## ZnSe, H_i, charge state +1, free-carrier scattering neglected, defect concentration 1 × 10²⁰ cm⁻³, T = 300 K, RTA
HSE06 (partly with r²SCAN force constants) + T-matrix and Boltzmann transport results
remark: the same calculation in r2SCAN missed its lab check on dopants that give free carriers; the defect's scattering is probably a little low; rough, as an atom is too loosely held to be harmonic
ν at 50% cumulative κ_L: 1.7 THz
phonon MFP at 50% thermal conductivity accumulation: 52 nm

## bare NiSi(010), in the setting Pnma, whose b is the shortest axis, N atom (bonded to 2 C and W, and to Si of the surface; one of 2 alike) of intact adsorbed W(NtBu)2(NMe2)2, coverage 0.44 per nm²
r²SCAN ΔSCF on r²SCAN+rVV10 geometries results
remark: not checked against measurements; the thin slab distorts; the surface is metastable, as it has a lower form; partly dissociated, with a bond stretched by over 18%
core-level N 1s binding-energy shift (relative to N bonded to 2 C and W in gaseous W(NtBu)2(NMe2)2, after adding the adsorbate-free surface's work function): 0.57 eV
initial-state part of the N 1s shift (relative to N bonded to 2 C and W in gaseous W(NtBu)2(NMe2)2, after adding the adsorbate-free surface's work function): 2.42 eV
final-state (screening) part of the N 1s shift (relative to N bonded to 2 C and W in gaseous W(NtBu)2(NMe2)2, after adding the adsorbate-free surface's work function): -1.85 eV

## amorphous ZrO2 on amorphous Al2O3, Zr atom (bonded to 4 O at 1.94 to 2.01 Å; 2.4 Å from the defect's centre; 1.1 Å into the amorphous ZrO2 from the interface) at an O vacancy (charge +2; 1.1 Å into the amorphous Al2O3 from the interface) in a stack
HSE06 ΔSCF results
remark: atoms' shifts narrowly missed their lab check; one small model of the interface
Zr 3d BE shift (reference: mean peak position inside the amorphous ZrO2, defect absent): 0.50 eV

## Ge vacancy near the interface of pseudomorphic Si on Si0.75Ge0.25(001), d_int = 7.5 Å in Si0.75Ge0.25 (interface #1), 1NN shell: 2 Ge, 2 Si
TASK results
remark: one site in one model; a nearby site is lower; a lower state of another sort isn't counted; includes a wider rearrangement of the stack; the same calculation in HSE06 missed its lab check
E_t − E_v (-1/-2), Si0.75Ge0.25: 0.57 eV

## amorphous Ga-Zn oxide (Ga:Zn = 1:5), Zn atom (with a share of the trapped electrons; neighbours O at 1.99, 2.00 and 2.12 Å; nearest metal Ga at 2.43 Å; 2.71 Å from the defect) at interstitial H (charge -1; as a hydroxyl; nearest metals Zn at 2.4 Å, Zn at 2.6 Å, Zn at 2.7 Å, Zn at 2.7 Å and Zn at 2.7 Å)
r2SCAN results
remark: not checked against measurements; a learned potential made the glass; metals trap two of the electrons, and in HSE06 such forms are almost never as stable as charge +1; includes a lasting rearrangement of the glass; without the cell's charged background, about 0.2 eV higher per unit of positive charge; with the core hole its sign may differ
Zn 1s binding energy shift without final-state effects, relative to the Zn average in the defect-free film: 0.49 eV
initial-state contribution to the Zn 1s binding energy shift, referenced to the same atom with no defect present: 0.62 eV

## reaction MoCp(CO)2(NO)* → Mo(CO)2(NO)* + (Cp)* on Mo(110) precovered with 4.6 NH per nm², simulation cell of 1.75 nm² in the surface plane
rev-vdW-DF2 results
remark: the barrier may be far too high, as the path may not begin at the reactant's lowest pose; DFT didn't follow the whole path
breaking Mo-C bond distance at the TS: 2.42 Å
imaginary frequency of the transition state (magnitude, rigid slab): 75 cm^-1
net QTAIM charge on the adsorbate in the transition state: -3.00 e
change in forward activation energy on including zero-point energy: -0.12 eV

## gas-phase dissociative ionization e⁻ + CrCpF → CrCp + F⁺ + 2 e⁻
ωB97M-V//ωB97X-D3(BJ) results
remark: not checked against measurements
thermochemical threshold at 0 K: 23.10 eV

## hydroxylated m-ZrO2(-111) (4.5 bridging OH nm⁻²), reaction O-Zr(NEt2)3* + H2O → O-Zr(NEt2)2(OH)* + HNEt2 (co-reactant's ligand exchange; following O-H* + Zr(NEt2)4 → O-Zr(NEt2)3* + HNEt2; the grafted Zr is bonded to two O of the surface), periodic cell with a 1.33 nm² cross section
r²SCAN+rVV10 results
slab HOMO energy vs. vacuum before reaction: -4.70 eV
slab LUMO energy relative to vacuum before the reaction step: -1.72 eV
outward dipole moment of the cell at the transition state relative to the unreacted surface: -0.07 e Å

## initially unpassivated niobium (110) surface with bromine adsorbed to an areal density of 4.3 atoms/nm², lateral cell area of 0.92 nm²
r²SCAN+rVV10 results
mean net atomic charge (Bader) before modification, surface Nb that gains 1 added Br neighbours: -0.10 e
mean net atomic charge (Bader) after modification, surface Nb with 1 added Br neighbors: 0.11 e
mean Nb–Nb back-bond length before modification, for back bonds that stay intact, surface Nb bonded to 1 of the added Br: 2.827 Å
mean Nb–Nb back-bond length after modification, intact back bonds of surface Nb bonded to 1 added Br: 2.835 Å

## a-InGaZnO (In:Ga:Zn = 1:3:6), Ga atom (with a share of the trapped electrons; neighbours O at 1.90, 1.94 and 1.99 Å; nearest metal Zn at 2.47 Å; 1.79 Å from the defect) at an O vacancy holding one H (charge -1; as H on metal; the missing O was bonded to 1 Ga and 3 Zn; nearest metals Zn at 1.7 Å, Ga at 1.8 Å, Zn at 2.1 Å, Zn at 2.1 Å and Ga at 3.4 Å)
r²SCAN ΔSCF results
remark: not checked against measurements; a learned potential made the glass; it may ionize in a larger cell; metals trap two of the electrons, and in HSE06 such forms are almost never as stable as charge +1; without the cell's charged background, about 0.2 eV higher per unit of positive charge
Ga 2p core-level shift (CLS) from the mean Ga binding energy in the pristine film: -0.79 eV

## a single Pb adatom on Cu(100)
RPBE results
remark: the same calculation in r2SCAN+rVV10 missed its lab check on metal adatoms
E_ad, free-atom reference (negative for exothermic adsorption): -2.861 eV

## InAlP2 in P-4m2, Pd_Al
r2SCAN results
remark: the spin is unsure
number of unpaired electrons in the -2 charge state: 1
Pd site-projected magnetic moment inside the PAW augmentation sphere, defect charge -2: 0.37 μ_B

## C-type Y2O3, Hf_Y–Si_Y complex, charge -1, C1 symmetry, further mode above the host's phonon bands: the only one, largest on an O with 1 Hf, 2 Y and 1 O as neighbours
r2SCAN results
harmonic vibrational wavenumber: 738 cm^-1

## amorphous In-Ga-Zn oxide (In:Ga:Zn = 2:1:3), O atom (bonded to 2 In, 1 Ga and 1 Zn at 1.88 to 2.40 Å), defect-free, quenched sample 7
HSE06 on r²SCAN geometries results
remark: such values missed their lab check; a learned potential made the glass; the sign means little, as η is near 1
nuclear quadrupole coupling constant C_Q of ¹⁷O: 3.65 MHz

## β-Ga2O3, H_i–O_i complex, total spin moment of 1 μB in the 0 charge state and 0 μB in the -1 charge state, with a metastable structure in the 0 charge state
HISS results
remark: one charge is never the lowest (negative U); the host also self-traps holes; such values missed their lab check
vertical transition energy for radiative hole capture, initial charge state -1: 0.49 eV
optical ionization energy (vertical) for hole detrapping from charge 0: 4.89 eV

## amorphous indium gallium oxide with an atomic In:Ga ratio of 2:1, O atom (bonded to 1 In and 2 Ga at 1.91 to 2.10 Å), defect-free, melt-quenched sample 4
HSE06 on r²SCAN geometries results
remark: such values missed their lab check; a learned potential made the glass
nuclear quadrupole coupling constant C_Q of ¹⁷O: 4.53 MHz

## (2×1)-reconstructed Si0.5Ge0.5(100) surface with each dimer atom terminated by one chlorine atom, etch step (*Si)SiCl3 → *SiCl + SiCl2(g) (SiCl2 leaving; once the site has reacted with 2 Cl2), reactive Si, pre-reaction bond lengths Cl 2.05, Cl 2.05, Cl 2.06, Si 2.46 Å, 2.06 Å and 2.46 Å bonds broken, 1.22 nm² supercell
HSE06-D3(BJ)//r²SCAN+rVV10 with a ωB97M-V cluster correction results
remark: r2SCAN+rVV10 missed its lab check on barriers; includes the strain of a crowded layer; may include the relief of strain in an etched pit; one random arrangement of the alloy
reverse barrier from the adsorbed products: 0.23 eV

## amorphous In-Ga-Zn oxide (In:Ga:Zn = 1:1:2), In atom (bonded to 6 O at 2.07 to 2.28 Å), defect-free, quenched sample 7
HSE06 on r²SCAN geometries results
remark: such values missed their lab check, which had only other elements; a learned potential made the glass
C_Q(¹¹⁵In): 179 MHz

## corundum (Al2O3), As_O, net magnetization 0 μB (q = +5), 1 μB (q = +4)
DD-r²SCAN results
remark: it has rearranged away from the named sites; an unsure charge correction
mass-weighted displacement ΔQ between charge states +5 and +4: 1.56 amu^½ Å
maximum atomic displacement between charge states +5 and +4: 0.14 Å

## amorphous indium zinc oxide with an atomic In:Zn ratio of 1:5, H atom (neighbours Zn at 1.80 Å (which has 3 O), In at 1.91 Å (4 O); nearest O at 3.01 and 3.05 Å) at an O vacancy holding one H (charge +1; as H on metal; the missing O was bonded to 1 In and 3 Zn; nearest metals In at 2.0 Å, Zn at 2.1 Å, Zn at 2.3 Å, Zn at 3.1 Å and Zn at 3.2 Å)
LAK on r²SCAN geometries results
remark: such values missed their lab check, which had only other elements; a learned potential made the glass
²H QCC (C_Q): 0.035 MHz
quadrupolar asymmetry parameter η_Q: 0.84

## rhombohedral perovskite LaAlO3, As_i
DD-RSH-CAM results
remark: a lower state may be missing; the guest may have taken a host atom's site; this method missed its lab check
highest thermodynamically stable charge state: 5 e
minimum stable charge state: -3 e

## amorphous gallium zinc oxide with an atomic Ga:Zn ratio of 5:1, H atom (neighbours Ga at 1.59 Å (which has 4 O); nearest O at 2.53 and 2.57 Å) at an O vacancy with one H 2.3 Å away (charge 0; as H on metal; the missing O was bonded to 3 Ga; the metals nearest to the vacant site are Ga at 1.6 Å, Ga at 1.7 Å, Ga at 1.9 Å, Zn at 3.2 Å and Ga at 3.3 Å)
HSE06 on r²SCAN geometries results
remark: not checked against measurements; a learned potential made the glass; this form is never the stable one in HSE06
A_iso(¹H): 12.4 MHz
weakest principal hyperfine coupling to the hydrogen-1 nucleus: 10.0 MHz
¹H A-tensor principal value (middle by absolute value): 10.1 MHz
largest-magnitude principal value of the ¹H hyperfine tensor: 17.0 MHz

## HfO2:Ba (Pca2₁, 6.25% cation-site substitution, 3.12% of O sites vacant for charge balance), film constrained in plane to the (111) net of the polar phase, biaxially strained by +2%, own lowest-energy orientation, alloy modeled by one Hf30Ba2O62 SQS
r²SCAN+rVV10 results
ECN(Ba): 7.3
mean bond length of barium atoms: 2.638 Å
ECN(Hf): 6.4
mean bond length of hafnium atoms: 2.128 Å
ECN(O): 3.2
mean bond length of oxygen atoms: 2.131 Å

## a 3-atom Ir cluster on Si(111), with one CH3 on each top Si atom
r²SCAN+rVV10 results
remark: this method missed its lab check; reactions weren't searched for, so a lower one may exist
energy of a surface-bond-breaking form relative to the ground-state intact form: -9.90 eV

## 4H-SiC(0001) with a full H monolayer on the surface Si atoms, after 6.1 nm⁻² of the H have been replaced by Cl, removal of one surface atom as SiCl4(g), lateral cell area of 0.98 nm²
r²SCAN+rVV10 results
remark: not checked against measurements; an upper bound; on the hexagonally stacked one of this polytype's two terraces
ΔE_removal at the most favorable site found, with any ligands drawn from the surface: 9.27 eV

## Ru(0001) with 1 ML of H in fcc sites, C atom (bonded to 3 H and Al) of intact adsorbed AlMeCl2, at a coverage of 0.99/nm²
PBEsol ΔSCF on r²SCAN+rVV10 geometries results
remark: its lab check passed, but had no case like this
C 1s core-level binding energy (CLBE, Fermi-level reference, aligned to one measured peak): 282.65 eV

## Ru2Al3 in I4/mmm, Ta_Al, most stable of the symmetry-inequivalent sites
RPBE on r²SCAN geometries results
remark: not checked against measurements
heat of solution of tantalum (references: bulk Ta and bulk Al): -0.16 eV

## five-coordinate site of ScF3(100), reaction Sc(OH)2* + F* + H2O(g) → Sc(OH)3* + HF(g) at a top Sc atom (originally bonded to 5 F), lateral cell area of 1.62 nm²
HSE06-D3(BJ)//r²SCAN+rVV10 results
remark: not checked against measurements; includes a rearrangement of the surface
reaction energy for uptake of the ligand: 0.58 eV

## a-In-Hf-Zn-O (In:Hf:Zn = 3:1:2) containing an H_i defect, mean across 3 OH sites, each with 2 In and 1 Hf next to its O, Fermi level at the bottom of the conduction band, with respect to ½H2
HSE06 results
remark: a learned potential made the glass; not checked against measurements
formation energy in charge state +1: -0.36 eV

## HfZrO4 in Pc, F on O's site next to N on O's site, polar orthorhombic phase, Hf and Zr in alternate (001) planes, charge -1, spin 1/2, on the O site with 1 Hf and 2 Zr at a mean 2.11 Å and the O site with 2 Hf and 2 Zr at a mean 2.19 Å, about C1 symmetry, nucleus: Zr with 6 O at 2.11 to 2.41 Å and 1 F at 2.17 Å, with the most spin
r²SCAN on HSE06 geometries results
remark: hardly checked against measurements for such a metal; much of the isotropic part may be the PAW potential's error; the isotropic part is numerically unsure by about 3 MHz; the orbital term is left out, and may be large; the isotropic part lacks core polarization; in a test radical the isotropic part was over 25% off the all-electron value
isotropic hyperfine parameter a for zirconium-91: 70.0 MHz

## MgZnO2 (Pmc21) with Ce on 12.5% of the Zn sites (2.6×10²¹ cm⁻³), ordered alloy, periodic array of neutral dopants, at the undoped r2SCAN lattice, site symmetry m
r2SCAN results
remark: not checked against measurements
average bond length around Ce: 2.241 Å
shortest Ce nearest-neighbor distance: 2.227 Å
d_max(Ce–NN): 2.276 Å
displacement Δr of Ce relative to the host lattice site: 0.11 Å
mag. moment/dopant: 1.15 μ_B
average distance from the original host atom to its nearest neighbors before substitution: 1.982 Å

## wurtzite GaN in P63mc, interstitial W, charge +1, spin 1/2, about Cs symmetry, nucleus: Ga with 4 N at 1.93 to 1.95 Å, 4.96 Å from the atom with the most spin, mean of 2 alike
r²SCAN on HSE06 geometries results
⁶⁹Ga nuclear quadrupole coupling eQV_zz/h: -6.62 MHz
Voronoi spin population of the atom: 0.002 electrons